Relaxed structures from a DFT study of these cases:
- an O vacancy with added S near the interface of amorphous HfO2 on amorphous Al2O3
- an O vacancy near the interface of amorphous HfO2 on amorphous Al2O3

They can include metastable forms and reference structures, such as a clean host or a free molecule. Learned potentials proposed many of the starting structures, and made any amorphous part.

A periodic cell (Al52Hf40O157S, charge +3, net moment 1 μB), relaxed in r2SCAN:
250
Lattice="11 0 0 0 11 0 0 0 23.3476" pbc="T T T"
Al 3.297 7.111 0.001
O 0.744 4.493 0.154
Hf 0.066 6.537 0.235
Hf 1.191 9.463 0.328
O 2.419 0.132 0.542
Hf 4.658 2.373 0.484
O 9.664 3.087 0.529
O 3.755 5.404 0.516
O 7.144 7.249 0.66
Hf 8.162 1.848 0.807
Hf 4.557 9.895 0.861
Hf 8.109 8.931 1.077
O 1.77 7.573 1.176
O 10.131 8.268 1.158
O 4.447 7.776 1.276
O 8.612 10.988 1.498
O 7.537 4.979 1.586
O 0.976 1.89 1.676
Hf 5.419 5.833 1.803
O 6.341 9.809 1.751
O 5.141 3.812 1.978
O 10.242 5.67 2.047
O 4.258 1.377 2.112
Hf 0.08 3.732 2.127
O 1.011 9.802 2.408
O 3.576 9.932 2.595
Hf 2.324 0.627 2.726
O 7.049 1.748 2.654
O 1.702 4.341 2.986
Hf 2.958 8.015 3.036
Hf 10.747 8.227 3.144
O 8.474 9.008 3.158
Hf 8.475 5.277 3.323
Hf 7.422 10.863 3.321
O 3.981 6.314 3.352
O 9.553 3.49 3.541
O 6.63 6.465 3.487
Hf 5.324 2.64 3.669
O 1.289 7.086 3.689
O 9.47 6.97 4.213
O 3.612 1.603 4.342
O 7.078 3.994 4.34
O 1.234 0.917 4.414
O 8.935 0.558 4.516
Hf 2.568 5.188 4.506
O 4.463 4.213 4.557
Hf 7.496 7.952 4.724
O 6.368 9.759 4.702
O 3.213 8.55 4.952
O 10.829 9.133 4.956
Hf 8.394 2.522 5.061
O 6.449 1.647 5.265
Hf 10.761 0.107 5.438
O 1.868 3.539 5.53
Hf 5.75 5.562 5.493
O 7.769 6.072 5.724
O 5.731 7.578 5.821
O 4.158 0.324 5.991
O 1.374 6.115 6.045
Hf 4.672 9.286 5.981
Hf 10.515 7.259 6.14
Hf 2.552 1.668 6.172
O 10.271 2.085 6.173
O 10.068 5.178 6.185
O 8.584 8.662 6.221
O 3.855 5.695 6.577
O 1.375 0.053 6.824
O 4.258 2.847 6.835
O 8.151 3.228 6.921
Hf 0.666 4.229 6.987
Hf 5.656 1.371 7.238
O 6.296 5.054 7.431
O 0.914 8.242 7.371
O 9.871 10.681 7.395
Hf 8.398 5.159 7.496
Hf 2.6 7.002 7.609
Hf 7.901 9.912 7.571
O 5.838 10.234 7.601
O 7.696 0.911 7.673
O 3.715 8.748 7.83
O 1.566 2.528 7.853
O 9.53 7.006 7.902
Hf 9.447 1.834 8.082
Hf 4.634 4.242 8.225
O 10.141 3.846 8.416
O 1.498 5.439 8.426
Hf 0.608 9.999 8.371
O 3.801 0.908 8.479
O 5.856 2.702 8.894
O 4.029 6.021 9.205
O 8.372 9.296 9.348
O 10.958 0.878 9.393
Hf 4.29 10.131 9.366
Hf 2.167 1.776 9.638
O 8.447 5.48 9.602
O 3.266 3.598 9.656
O 2.111 10.462 9.693
Hf 9.439 7.414 9.88
O 5.749 8.573 9.921
O 10.997 8.747 9.943
O 8.867 2.303 10.02
O 2.287 7.392 10.122
O 5.887 0.137 10.279
Hf 2.205 5.263 10.285
Hf 9.743 4.096 10.401
O 0.912 3.678 10.489
Hf 4.4 7.369 10.726
Hf 5.541 2.197 10.87
O 10.763 6.07 10.865
Hf 7.181 9.744 11.001
O 3.693 1.48 11.166
O 3.659 9.206 11.206
Hf 10.184 0.924 11.334
O 5.343 4.048 11.424
O 8.238 7.92 11.441
Hf 1.562 9.067 11.353
O 1.272 1.44 11.632
O 8.3 0.259 11.761
O 10.181 2.864 12.119
O 3.375 5.857 12.057
O 5.736 6.719 12.142
O 10.974 10.165 12.114
Al 0.946 3.163 12.227
Al 0.103 6.294 12.592
Al 2.784 1.175 12.703
O 6.506 1.926 12.681
Al 5.087 5.16 12.715
S 8.515 5.469 12.678
Al 7.179 7.44 12.816
O 1.31 7.533 12.783
O 0.947 4.818 12.974
O 6.719 9.209 12.95
O 2.133 10.435 13.229
Al 8.077 1.204 13.352
O 2.309 2.858 13.387
O 9.603 6.478 13.472
O 4.271 0.605 13.606
O 9.853 0.785 13.648
Al 2.711 6.649 13.616
Al 0.335 10.669 13.894
O 6.197 4.303 14.004
O 3.591 8.168 13.979
Al 5.627 1.518 14.195
Al 3.61 10.007 14.261
O 8.512 2.635 14.413
Al 7.89 4.21 14.374
O 4.363 5.736 14.383
O 7 0.432 14.609
Al 1.555 4.095 14.67
O 6.763 7.289 14.655
Al 6.798 9.691 14.668
O 0.872 1.189 14.92
Al 10.223 2.09 14.935
Al 4.91 7.527 15.011
O 1.971 5.857 15.076
O 10.824 3.818 15.243
O 10.787 9.616 15.205
O 5.168 9.442 15.324
Al 5.103 4.399 15.385
O 5.12 2.576 15.588
O 8.176 9.163 15.644
O 8.313 5.159 15.812
O 3.145 10.845 15.778
Al 8.152 7.338 15.917
Al 2.228 1.358 16.028
O 2.446 3.242 15.991
O 9.91 7.04 16.193
O 9.657 1.192 16.358
Al 10.212 5.165 16.397
Al 9.266 10.403 16.405
Al 0.007 8.422 16.494
O 4.287 7.192 16.62
Al 2.251 6.244 16.835
O 5.774 4.843 16.969
Al 4.294 10.268 17.067
O 1.586 7.9 17.153
Al 5.507 2.26 17.346
O 0.694 5.466 17.321
O 7.222 2.84 17.428
Al 7.585 4.697 17.426
O 7.298 7.09 17.476
Al 8.525 1.659 17.601
O 10.299 9.64 17.64
O 7.982 10.987 17.642
O 5.359 0.582 17.658
O 2.525 1.547 17.735
Al 2.518 3.373 17.812
Al 5.549 7.533 17.811
O 9.521 4.396 17.916
O 3.163 5.144 17.931
O 5.43 9.229 18.007
O 2.885 10.06 18.201
O 4.385 3.124 18.497
Al 4.859 4.934 18.555
Al 2.057 8.642 18.7
Al 6.687 10.337 18.651
O 1.121 3.507 18.931
Al 0.14 5.021 19.014
O 9.135 2.063 19.173
O 7.588 5.143 19.155
O 5.28 6.552 19.207
Al 10.653 10.359 19.231
Al 2.657 0.495 19.261
Al 7.945 7.026 19.315
O 0.821 0.625 19.509
O 9.661 6.953 19.518
O 7.49 8.899 19.491
Al 8.792 3.845 19.627
O 0.65 8.992 19.701
O 1.078 6.263 19.929
O 3.041 7.909 19.931
O 6.673 0.419 20.168
Al 0.945 2.278 20.195
O 2.701 1.965 20.314
O 5.324 4.428 20.334
Al 3.931 3.182 20.44
O 9.426 10.771 20.398
O 10.257 4.25 20.542
Al 10.963 7.559 20.463
O 3.793 10.633 20.533
Al 8.246 1.267 20.555
Al 2.653 6.302 20.759
O 7.821 3.039 20.897
Al 5.711 6.097 21.02
O 7.225 7.034 21.049
O 2.929 4.523 21.098
Al 3.959 8.88 21.138
Al 7.192 8.787 21.223
Al 5.25 0.347 21.323
O 5.042 2.249 21.459
Al 6.367 3.496 21.675
O 4.294 6.96 21.715
O 5.607 9.394 21.718
O 0.436 2.396 21.908
Al 9.552 10.63 22.14
O 0.076 8.083 22.177
O 8.49 1.016 22.335
Al 10.367 3.863 22.348
O 1.916 6.326 22.416
O 8.388 9.316 22.438
O 6.385 5.114 22.453
O 9.458 5.545 22.723
O 3.075 8.934 22.762
Al 2.484 4.547 22.884
O 0.09 10.944 22.898
O 5.137 0.465 23.117
O 2.792 2.787 23.206
Al 1.335 1.522 23.27
O 6.614 2.736 23.326
Al 7.8 5.741 23.322

A periodic cell (Al52Hf40O157S, charge +4), relaxed in r2SCAN:
250
Lattice="11 0 0 0 11 0 0 0 23.3476" pbc="T T T"
Al 3.311 7.155 0.041
O 0.749 4.495 0.159
Hf 0.071 6.533 0.237
Hf 1.192 9.456 0.36
Hf 4.692 2.279 0.453
O 9.668 3.093 0.531
O 2.44 0.124 0.623
O 3.768 5.448 0.567
O 7.104 7.241 0.663
Hf 8.177 1.842 0.816
Hf 4.511 10.001 1.026
Hf 8.097 8.912 1.081
O 1.787 7.58 1.213
O 10.105 8.235 1.167
O 4.406 7.829 1.377
O 8.586 10.967 1.491
O 7.514 4.976 1.579
O 0.944 1.881 1.69
Hf 5.419 5.801 1.787
O 6.328 9.79 1.795
O 4.45 1.124 2.047
O 5.1 3.745 1.957
Hf 0.057 3.719 2.103
O 10.237 5.676 2.066
O 0.974 9.763 2.422
O 7.141 1.785 2.714
Hf 2.325 0.665 2.764
O 1.731 4.328 2.87
O 3.544 9.912 2.859
Hf 2.965 7.976 3.08
Hf 10.754 8.168 3.142
O 8.453 8.992 3.169
Hf 8.463 5.266 3.313
Hf 7.393 10.855 3.302
O 4.035 6.311 3.425
O 9.545 3.482 3.532
O 6.643 6.482 3.484
O 1.319 7.025 3.642
Hf 5.254 2.598 3.652
O 3.416 1.814 4.117
O 9.452 6.949 4.233
O 7.061 4.003 4.329
O 1.194 0.83 4.42
Hf 2.518 5.129 4.417
O 8.915 0.488 4.511
O 4.437 4.191 4.541
Hf 7.471 7.961 4.725
O 6.362 9.771 4.737
Hf 8.359 2.469 4.97
O 10.811 9.055 4.968
O 6.389 1.621 5.23
O 3.127 8.256 5.286
Hf 10.72 0.033 5.432
Hf 5.7 5.582 5.378
O 1.774 3.556 5.501
O 7.765 6.06 5.716
O 5.724 7.595 5.815
O 1.257 6.105 5.914
Hf 2.543 1.665 6.013
Hf 4.676 9.365 6.006
O 4.103 0.287 6.131
O 10.246 2.008 6.12
O 10.04 5.166 6.248
Hf 10.331 7.229 6.196
O 8.576 8.582 6.296
O 3.841 5.666 6.535
O 1.39 0.059 6.817
O 4.204 2.802 6.8
O 8.146 3.158 6.856
Hf 0.724 4.282 7.034
Hf 2.579 7.195 7.092
Hf 5.61 1.358 7.204
O 6.226 5.006 7.301
Hf 8.288 5.066 7.403
O 0.755 8.212 7.387
O 9.878 10.642 7.414
O 7.674 0.86 7.627
Hf 7.888 9.883 7.622
O 5.843 10.146 7.641
O 1.675 2.566 7.867
O 3.63 8.797 7.873
Hf 9.448 1.775 8.002
Hf 4.572 4.281 8.127
O 9.361 6.829 8.089
O 1.745 5.532 8.336
O 10.142 3.826 8.376
Hf 0.683 10.045 8.364
O 3.982 0.997 8.766
O 5.904 2.769 8.799
O 0.02 0.873 9.368
O 4.219 6.001 9.41
O 8.427 9.39 9.433
Hf 4.293 10.099 9.399
O 7.952 5.094 9.63
Hf 2.192 1.764 9.673
O 2.15 10.501 9.72
O 3.503 3.542 9.795
Hf 9.535 7.598 9.921
O 8.925 2.193 9.956
O 5.77 8.606 10.015
O 0.112 8.748 9.977
Hf 2.389 5.295 10.219
Hf 9.778 3.982 10.341
O 5.905 0.163 10.358
O 1.003 3.774 10.468
O 2.304 7.304 10.575
Hf 5.394 2.101 10.678
Hf 4.439 7.409 10.888
O 10.304 5.985 10.95
Hf 7.209 9.743 11.099
O 5.892 4.303 11.202
S 7.415 4.855 11.15
O 3.671 9.278 11.25
Hf 10.166 0.937 11.321
O 3.624 1.516 11.31
O 8.302 7.875 11.469
Hf 1.567 9.062 11.494
O 1.218 1.499 11.67
O 8.241 0.361 11.761
O 10.193 2.941 12.041
O 10.907 10.18 12.108
Al 0.95 3.279 12.216
O 3.477 5.7 12.17
O 5.811 6.855 12.301
O 6.309 2.036 12.588
Al 10.653 6.225 12.7
Al 2.682 1.224 12.803
Al 5.173 5.299 12.827
O 0.93 7.501 12.866
O 0.828 4.927 13.011
Al 7.421 7.37 12.97
O 6.931 9.183 13.021
O 2.059 10.407 13.236
Al 8.005 1.387 13.281
O 2.26 2.957 13.395
O 8.962 6.077 13.394
Al 2.419 6.601 13.528
O 9.809 0.878 13.599
O 4.135 0.644 13.73
O 6.519 4.563 13.852
O 3.438 8.073 13.916
Al 0.249 10.713 13.886
Al 5.545 1.559 14.138
O 8.575 2.88 14.189
Al 8.253 4.593 14.207
Al 3.532 9.966 14.286
O 6.963 0.531 14.52
O 4.517 5.698 14.486
Al 1.565 4.082 14.733
O 6.787 7.279 14.745
Al 6.792 9.769 14.681
O 0.851 1.208 14.878
Al 10.184 2.171 14.881
Al 4.853 7.497 14.962
O 2.031 5.814 15.088
O 5.118 9.41 15.169
O 10.724 9.672 15.205
O 10.808 3.878 15.255
Al 5.48 4.498 15.338
O 5.25 2.726 15.487
O 8.138 9.234 15.694
O 3.026 10.737 15.824
O 8.38 5.186 15.881
O 2.379 3.153 16.025
Al 8.147 7.404 15.982
Al 2.158 1.3 16.077
O 9.933 7.1 16.148
O 9.594 1.264 16.283
Al 9.281 10.45 16.4
Al 10.24 5.216 16.452
Al 0.034 8.475 16.494
O 4.254 7.241 16.622
Al 2.33 6.275 16.832
O 5.874 4.899 17.002
Al 4.247 10.295 17.102
O 1.604 7.931 17.15
Al 5.534 2.303 17.274
O 0.733 5.52 17.336
O 7.248 2.857 17.437
O 5.352 0.62 17.491
Al 7.654 4.686 17.46
O 7.32 7.134 17.53
Al 8.544 1.689 17.615
O 10.34 9.708 17.635
O 8.024 0.018 17.663
O 2.533 1.507 17.772
Al 2.558 3.349 17.814
Al 5.55 7.549 17.805
O 3.195 5.136 17.924
O 9.582 4.409 17.962
O 5.468 9.264 17.956
O 2.903 10.054 18.273
O 4.419 3.121 18.465
Al 4.886 4.938 18.542
Al 6.752 10.313 18.647
Al 2.064 8.631 18.726
O 1.161 3.517 18.934
Al 0.19 5.031 19.022
O 9.163 2.077 19.187
O 7.633 5.146 19.182
O 5.282 6.565 19.21
Al 2.652 0.497 19.317
Al 7.972 7.021 19.326
Al 10.667 10.375 19.252
O 9.688 6.951 19.535
O 7.545 8.899 19.493
O 0.824 0.642 19.559
Al 8.835 3.857 19.663
O 0.65 8.996 19.711
O 1.104 6.265 19.967
O 3.044 7.915 19.975
O 6.68 0.449 20.12
Al 0.958 2.309 20.216
O 2.716 1.993 20.331
O 5.346 4.425 20.322
O 9.431 10.773 20.414
Al 3.955 3.193 20.452
Al 10.983 7.562 20.482
Al 8.26 1.271 20.558
O 10.311 4.239 20.564
O 3.767 10.651 20.579
Al 2.675 6.308 20.803
O 7.857 3.048 20.928
Al 5.713 6.106 21.02
O 7.245 7.021 21.061
O 2.969 4.53 21.155
Al 7.227 8.775 21.215
Al 3.966 8.894 21.173
Al 5.278 0.304 21.295
O 5.055 2.246 21.486
O 5.642 9.394 21.597
Al 6.383 3.494 21.681
O 4.313 6.973 21.756
O 0.46 2.393 21.937
O 0.099 8.09 22.2
Al 9.565 10.628 22.155
O 8.495 1.008 22.344
Al 10.387 3.859 22.354
O 8.405 9.303 22.45
O 6.371 5.107 22.462
O 1.937 6.336 22.46
O 9.461 5.549 22.734
O 3.107 8.968 22.819
Al 2.51 4.549 22.933
O 0.109 10.947 22.918
O 5.166 0.387 23.081
Al 1.338 1.514 23.296
O 6.628 2.722 23.34
O 2.812 2.778 23.271
Al 7.791 5.75 23.307

A periodic cell (Al52Hf40O157S, charge +4), relaxed in r2SCAN:
250
Lattice="11 0 0 0 11 0 0 0 23.3476" pbc="T T T"
O 0.753 4.553 0.141
Hf 0.04 6.586 0.225
Hf 1.197 9.549 0.377
O 2.439 0.205 0.524
Hf 4.702 2.319 0.457
O 9.678 3.117 0.542
O 3.802 5.473 0.575
O 6.976 7.28 0.638
Hf 8.183 1.859 0.838
Hf 4.502 10.029 1
O 9.886 8.123 1.203
Hf 8.011 8.943 1.159
O 1.49 7.678 1.396
O 4.391 7.818 1.396
O 7.548 5.05 1.546
O 8.463 10.96 1.504
O 0.966 1.941 1.653
Hf 5.481 5.842 1.802
O 4.444 1.143 2.029
O 5.126 3.768 1.962
O 6.207 9.792 2.014
Hf 0.117 3.776 2.103
O 10.312 5.709 2.082
O 0.736 9.931 2.349
O 3.332 9.92 2.629
Hf 2.313 0.731 2.711
O 7.176 1.815 2.744
O 1.756 4.347 2.971
Hf 10.893 8.092 3.024
Hf 3.053 7.958 3.151
O 8.377 9.048 3.23
Hf 8.5 5.306 3.288
Hf 7.322 10.874 3.437
O 9.566 3.504 3.472
O 4.139 6.291 3.493
O 6.709 6.537 3.469
Hf 5.264 2.619 3.648
O 1.43 6.974 3.828
O 3.438 1.798 4.098
O 9.534 6.962 4.18
O 7.059 4.014 4.262
O 8.995 0.514 4.395
O 1.23 0.853 4.4
Hf 2.574 5.151 4.532
O 4.458 4.18 4.606
Hf 8.377 2.474 4.835
Hf 7.627 7.953 4.791
O 10.924 8.981 4.905
O 3.326 8.546 5.01
O 6.429 1.55 5.136
Hf 5.745 5.604 5.323
O 6.767 9.843 5.268
Hf 10.759 10.938 5.299
O 1.87 3.509 5.536
O 7.84 5.994 5.617
O 5.84 7.592 5.825
O 4.182 0.184 6.04
Hf 2.587 1.533 5.984
O 10.264 1.954 6.052
O 10.158 5.052 6.116
Hf 10.554 7.139 6.111
O 1.413 6.052 6.213
Hf 4.676 9.23 6.211
O 8.785 8.411 6.372
O 3.91 5.757 6.602
O 4.204 2.706 6.72
O 8.199 3.134 6.742
O 1.379 10.924 6.752
Hf 0.799 4.167 7.047
Hf 5.601 1.27 7.18
O 6.287 4.892 7.201
Hf 8.381 5.034 7.276
O 9.849 10.63 7.259
Hf 7.839 9.878 7.368
O 0.884 8.16 7.457
O 7.677 0.865 7.593
Hf 9.449 1.769 7.819
O 1.558 2.351 7.803
Hf 2.559 6.934 7.776
O 5.823 10.188 7.817
Hf 4.575 4.219 7.975
O 9.62 6.654 7.986
O 3.731 8.647 7.99
Hf 0.567 9.977 8.272
O 10.2 3.707 8.371
O 3.807 0.836 8.546
O 2.013 5.072 8.483
O 5.829 2.654 8.766
O 8.332 9.269 9.223
O 10.692 0.878 9.374
O 4.438 5.786 9.443
O 8.066 5.368 9.467
Hf 4.3 10.156 9.504
Hf 2.184 1.647 9.578
O 3.532 3.256 9.576
O 1.982 10.431 9.693
Hf 9.402 7.511 9.792
O 8.285 2.943 9.872
O 10.989 8.693 9.942
O 2.383 7.132 10.038
O 5.785 8.636 10.029
Hf 10.065 4.122 10.304
O 5.858 0.191 10.42
S 7.57 4.22 10.533
Hf 2.806 4.947 10.502
O 1.148 3.742 10.574
Hf 5.285 2.27 10.721
Hf 4.524 7.349 10.765
O 10.353 6.03 10.931
Hf 7.23 9.774 10.977
O 3.615 1.238 11.154
O 3.557 9.104 11.217
Hf 1.515 8.871 11.333
Hf 10.309 0.666 11.368
O 8.285 7.88 11.397
O 8.326 0.405 11.603
O 1.244 1.406 11.635
O 4.519 3.982 11.713
O 10.14 2.76 11.756
O 5.948 6.603 12.084
Al 0.868 3.12 12.248
O 3.38 6.12 12.208
O 0.004 10.006 12.208
O 6.444 2.139 12.496
Al 2.755 1.167 12.733
Al 10.644 6.177 12.692
Al 5.074 5.231 12.827
O 0.994 7.405 12.776
Al 7.404 7.352 12.883
O 6.896 9.182 12.914
Al 8.1 1.462 13.137
O 0.608 4.736 13.054
O 8.917 6.086 13.321
O 2.124 10.491 13.313
O 2.205 2.868 13.393
O 4.262 0.7 13.644
O 9.914 0.877 13.551
Al 2.499 6.785 13.644
O 6.479 4.55 13.86
Al 0.368 10.707 13.975
Al 5.649 1.659 14.059
O 8.685 2.931 14.07
O 3.459 8.213 14.064
Al 8.21 4.615 14.157
Al 3.621 10.073 14.316
O 7.061 0.589 14.384
O 4.481 5.766 14.475
Al 6.842 9.835 14.567
Al 1.519 4.089 14.709
O 6.781 7.295 14.674
Al 10.195 2.168 14.917
O 0.823 1.212 15.009
Al 4.904 7.583 15.004
O 1.963 5.854 15.068
O 5.213 9.495 15.173
O 10.756 9.66 15.233
Al 5.445 4.535 15.329
O 10.821 3.845 15.366
O 5.275 2.742 15.474
O 8.149 9.26 15.619
O 8.37 5.186 15.848
O 3.145 10.883 15.833
Al 8.135 7.431 15.931
O 2.417 3.233 16.015
Al 2.197 1.385 16.093
O 9.915 7.11 16.13
O 9.504 1.261 16.254
Al 9.256 10.452 16.403
Al 10.217 5.218 16.461
Al 0.011 8.476 16.529
O 4.303 7.296 16.638
Al 2.272 6.298 16.837
O 5.859 4.926 16.992
Al 4.275 10.38 17.149
O 1.605 7.968 17.16
Al 5.521 2.359 17.276
Al 7.642 4.717 17.445
O 0.69 5.584 17.368
O 7.24 2.89 17.452
O 7.33 7.182 17.501
O 5.371 0.686 17.582
Al 8.505 1.689 17.622
O 8.006 0.01 17.675
O 10.307 9.717 17.652
O 2.512 1.58 17.793
Al 2.545 3.418 17.822
Al 5.574 7.608 17.822
O 3.175 5.209 17.929
O 9.549 4.436 17.966
O 5.452 9.316 18.003
O 2.891 10.118 18.272
O 4.391 3.184 18.45
Al 4.872 4.99 18.533
Al 2.07 8.684 18.728
Al 6.745 10.342 18.688
O 1.146 3.592 18.942
Al 0.147 5.099 19.058
O 9.16 2.076 19.182
O 7.615 5.184 19.175
O 5.307 6.607 19.213
Al 2.631 0.556 19.327
Al 7.975 7.046 19.327
Al 10.652 10.412 19.261
O 9.699 6.969 19.522
O 7.521 8.901 19.52
O 0.802 0.69 19.559
Al 8.81 3.867 19.645
O 0.65 9.037 19.709
O 1.076 6.301 20.04
O 3.033 7.957 19.985
O 6.685 0.464 20.155
Al 0.929 2.367 20.204
O 2.691 2.049 20.343
O 5.325 4.454 20.31
O 9.414 10.766 20.433
Al 3.932 3.247 20.471
Al 10.964 7.622 20.498
Al 8.268 1.285 20.576
O 10.274 4.261 20.562
O 3.749 10.697 20.601
Al 2.658 6.362 20.834
O 7.832 3.056 20.901
Al 5.732 6.117 21
O 7.272 7.028 21.094
O 2.952 4.594 21.179
Al 3.952 8.942 21.175
Al 5.276 0.342 21.31
Al 7.211 8.786 21.251
O 5.035 2.282 21.495
O 5.621 9.416 21.611
Al 6.381 3.507 21.685
O 4.341 7.002 21.732
O 0.448 2.445 21.926
O 0.058 8.163 22.215
Al 9.533 10.621 22.182
O 8.507 1.038 22.356
Al 10.363 3.896 22.366
O 6.362 5.119 22.443
O 1.977 6.446 22.535
O 8.348 9.329 22.503
O 9.44 5.579 22.728
O 3.119 8.96 22.858
O 0.081 10.981 22.912
Al 2.519 4.603 22.959
O 5.224 0.421 23.095
Al 1.341 1.577 23.257
O 6.643 2.746 23.345
O 2.825 2.839 23.27
Al 7.764 5.835 23.257
Al 3.444 7.162 23.342
